DFT results

crystal, symmetry, system, theory, remark, result
Ga2ZnGe2O8, "Cmce, #64", -, DFT-r2SCAN, -, enthalpy of formation -1.85 eV/atom
Ti2SiN, R-3m, -, DFT-r2SCAN, -, density 4.58 g/cm3; signed distance to the hull of all other phases (positive above) 181 meV/atom; E_coh 5.89 eV/atom; DOS at EF 0.59 per eV per atom
Rb2ZrTe3, P21/c, temperature: 300, Boltzmann equation in r2SCAN, -, r2SCAN BTE mode-averaged phonon linewidth normalized by frequency at 300 K 8.38 %
TiW3, R-3m, (11-23) surface, DFT-r2SCAN, -, electron work function 4.18 eV
(C2H6)(CH4)(HCl)2(PBrF2), "P1, #1", (010) facet, r2SCAN+rVV10, perhaps lowered by a distortion, surface energy γ 0.08 J/m²
Ti2Nb3MoC6, C2/m, -, DFT-r2SCAN, -, V/N 10.7 A^3/atom
Si28B4C31, "P-43m, #215", -, DFT-r2SCAN, -, theoretical Eg 0.73 eV
Ca2BAsN4, "I-4, #82", -, DFT-HSE06, -, theoretical smallest direct gap 4.80 eV
Pt2Cu3, P63/mmc, -, DFT-r2SCAN, -, bulk modulus 206 GPa
SrPbMgMoO6, I-4, -, "Meep, on r2SCAN with the gap of HSE06", -, wire-grid polarizer extinction ratio at 248 nm 25.4 dB; 248 nm transmittance as a wire-grid polarizer 44 %
rock-salt calcium selenide, -, -, "RPA on RPBE's orbitals, for r2SCAN's lowest face", -, RPA surface energy 0.52 J/m²
Sb2O6S, "C2/c, #15", -, DFT-r2SCAN, -, enthalpy of formation -1.38 eV/atom